Formula; Symmetry; Case; Theory; Remark; Result
Cl₄F₂Na₂Sn; C2/m; -; SevenNet-0 (machine-learned potential); -; enthalpy of formation -1.80 eV/atom
chalcopyrite AgInTe₂; -; +2.25% [110] uniaxial strain, lateral dimensions fixed; PET-MAD-S 1.6 (machine-learned potential); -; "ΔE vs. the undeformed cell 3.512 meV per atom; uniaxial tensile stress (negative in compression) 1.438 GPa"
Ca₃O₆W; C2/m; -; r²SCAN; -; "shortest O nearest-neighbour distance 1.922 Å; maximum distance from O to its first-shell neighbors 1.927 Å"
V6AlGe; Amm2; -; TM; doubtful: the cell isn't fully relaxed; average volume per atom 13.5 Å3/atom
AlGaN₂; R3m; biaxially strained by -1% in the (0001) plane; HSE06; -; calculated E_g^dir 4.097 eV
Co2SiGe2; P-3m1; -; HSE12s+SOC; -; average volume per atom 12.4 Å3/atom
CaH₄KRb; I4mm; -; r2SCAN+D3(BJ); -; average volume per atom 19.9 Å3/atom
AgSbSn₂; P4/mmm; -; r²SCAN; "doubtful: differences from other cells or methods may come from unequal k-meshes, smearings or other settings; without LO-TO splitting"; highest-frequency Γ mode without LO–TO splitting 96 1/cm
Ta3NbAs4Se4; Pm; -; r²SCAN; -; "ρ_calc 8.951 g/cc; nearest-neighbor distance averaged over all atoms 2.615 Å; lattice constant a 6.404 Å; lattice constant b 5.073 Å; lattice parameter c 7.145 Å; angle β between the conventional lattice vectors a and c 90.03 degrees"
Mg₃O₅Zn₂; I4/mmm; -; PBEsol; -; enthalpy of formation -2.25 eV/atom
Ca₃Cu₂P₄Zn₂; P3̄m1; -; PBEsol; without LO-TO splitting; highest-frequency Γ mode without LO–TO splitting 313 1/cm
CSi₇; P4̄m2; -; LDA; -; electronic DOS in a window of about ±0.2 eV centered on the Fermi energy 0.058 states/eV per atom
Cu₂GeHgSe₃Te; Cm; -; optB88-vdW; doubtful: it includes the strain energy of another functional's geometry; enthalpy of formation -0.17 eV/atom
Cu₄S₃Se₅Si₂Zn₂; P1; under +4.5% shear between [001] and [100]; HSE06; -; calculated E_g^dir 2.073 eV
SrAgPt2Sn; I-4m2; -; HSE06; -; electronic DOS in a window of about ±0.2 eV centered on the Fermi energy 0.361 states/eV per atom
GeO₄Zr; Cmmm; -; LDA; -; enthalpy of formation -2.94 eV/atom
AlBiS₂; P2/c; -; MS-B86bl; -; average volume per atom 22.2 Å3/atom
HfTiN2O; I4mm; +0.8% biaxial strain in the (110) plane; BLYP+U; -; calculated energy band gap 1.43 eV
α-AgGaO₂; R3̄m; +2% uniaxial strain parallel to [112̄0]; LDA; -; wavenumber of the lowest-lying optical phonon at the Brillouin zone centre (negative if imaginary) 88.57 1/cm
InNbO₃; P4mm; -; HSE06; -; average volume per atom 16.6 Å3/atom
SrCaAs2; P-6m2; -; BEEF-vdW; -; calculated energy band gap 0.00 eV
NiAs-type STi; -; -3.6% uniaxial strain parallel to [11̄00]; r²SCAN; -; mean lateral strain ε_lat 1.010 %
NbO₄V; Cmm2; -; PBEsol; -; net magnetic moment μ 0.30 Bohr magnetons per atom
FeNi₄; Immm; biaxially strained by +1.5% in the (100) plane; AM05; -; calculated energy band gap 0.00 eV
La₂Ru₄Sn₃Zn; P4̄m2; -; r2SCAN+SOC; -; enthalpy of formation -0.33 eV/atom
half-Heusler HfRhAs; F-43m; -; PET-OMAD-S+D3(BJ) (machine-learned potential); -; wavenumber of the lowest-lying optical phonon at the Brillouin zone centre (negative if imaginary) 182.3 1/cm
marcasite-type As₂Ru; Pnnm; +3% uniaxial strain parallel to [001]; r²SCAN; -; "ΔE vs. the undeformed cell 9.876 meV per atom; uniaxial tensile stress (negative in compression) 6.168 GPa"
Nb4Se7S; R3m; -; r2SCAN+D3(BJ); -; "ρ_calc 6.076 g/cc; nearest-neighbor distance averaged over all atoms 2.539 Å; lattice constant a 6.901 Å; lattice parameter c 19.01 Å; mean separation ⟨d⟩ between selenium and its 3 closest neighbors 2.603 Å; mean separation ⟨d⟩ between sulfur and its 3 closest neighbors 2.444 Å"
AuCa₂P₂Pt; P6̄m2; biaxially strained by +1.5% in the (001) plane; HSE06; -; wavenumber of the lowest-lying optical phonon at the Brillouin zone centre (negative if imaginary) 50.24 1/cm
AlCo₃; Fm3̄m; -; PET-OMat-S (machine-learned potential); -; average volume per atom 11.4 Å3/atom
IrIn6; P4/mmm; -; MACE-MPA-0 (machine-learned potential); -; average volume per atom 24.8 Å3/atom
InGaS2Se; Cm; +1.5% biaxial strain in the (001) plane; HSE06; -; "calculated E_g^dir 1.464 eV; ΔE vs. the undeformed cell 2.224 meV per atom; average in-plane stress (tensile positive) 0.904 GPa"